Calculated properties

Q: What does HSE06@PBE give for paraelectric LiNbO3 (pressure: 16 GPa)?
A: The calculated band-gap energy is 4.71 eV.
Measurements on LiNbO3 (R3c) at ambient pressure find a band gap of 4.0 eV (approximate value).